Simulation summary

PET-OMat-S (machine-learned potential) predicts that anti-CdI2-type disilver fluoride (remark: without LO-TO splitting) has a highest phonon wavenumber at q = 0 (without LO–TO splitting) of 230 cm-1.

PBEsol predicts that hexagonal InPGe (space group #194) (remark: doubtful) has a density of states N(E) averaged over approximately E_F ± 0.2 eV of 0.429 states/eV per atom.

PBEsol gives PdSeS (space group P21/c) (+2.25% shear strain between [010] and [100]) an average nearest-neighbour interatomic distance of 2.277 angstrom and a smallest first-neighbour distance of sulfur of 2.113 angstrom.

r²SCAN predicts that trigonal WGeSi2O8 (space group #143) has a ρ of 3.406 g/cc, an average nearest-neighbour interatomic distance of 1.650 angstrom, an a-axis length of 5.164 angstrom, a c-axis length of 9.302 angstrom and a mean bond length between the W site and its 4 nearest neighbours of 1.908 angstrom.

PBE gives trigonal Cd3Be3SSe5 (space group #156) (-4.5% biaxial strain parallel to (0001)) an average electron effective mass of 0.12 m0.

PET-OMat-S+D3(BJ) (machine-learned potential) gives InGaSe2 (space group R3m) (+1% biaxial strain in the (0001) plane) a V/N of 27 Å^3/atom.

PBEsol gives Fe2Si5 (space group P4/mmm) a density of states N(E) averaged over approximately E_F ± 0.4 eV of 0.398 states/eV per atom.

PBE predicts that monoclinic ordered In0.5Sc0.25Al0.25N (space group #8) (under uniaxial strain of +1% in the [100] direction) has a V/N of 14 Å^3/atom.

RPBE gives trigonal In5GaN5Sb (space group #156) a density of states N(E) averaged over approximately E_F ± 0.4 eV of 0.153 states/eV per atom.

vdW-DF-C09 gives Ni2In-type Cu2In a V/N of 15 Å^3/atom.

SevenNet-l3i5 (machine-learned potential) gives rhombohedral LiMoN2 (space group #160) (+2% biaxial strain parallel to (10-10), zero out-of-plane strain) a strain energy of 6.539 meV/atom and a mean in-plane normal stress in the tension-positive convention of 5.139 GPa.

PBEsol predicts that VFe3N (space group P4/mmm) (-1.5% biaxial strain in the (110) plane, other dimensions held) (remark: doubtful) has a density of states N(E) averaged over approximately E_F ± 0.2 eV of 0.910 states/eV per atom, a DOS spin polarization near E_F of 4.89 %, a maximum spin magnetic moment on a single atom of 2.191 μ_B, a strain energy of 8.723 meV/atom and a mean in-plane normal stress in the tension-positive convention of -9.615 GPa.

PET-MAD-S 1.6 (machine-learned potential) predicts that a 2D slab of Mo3Se4Te2 (remark: doubtful: it includes the strain energy of another functional's geometry) has a formation energy per atom of -0.3 eV per atom.

PBEsol gives tetragonal ScPtNiSi2 (space group #107) a formation energy per atom of -0.8 eV per atom.

HSE06@PBE gives cubic ordered Sn0.75Si0.25C (space group #215) (+0.5% biaxial strain parallel to (001)) a calculated smallest valence-to-conduction band gap at the same k-point of 2.345 eV.

PBEsol predicts that orthorhombic La2YScO6 (space group #38) (under 10 GPa) (remark: doubtful) has an average electron effective mass of 0.97 m0.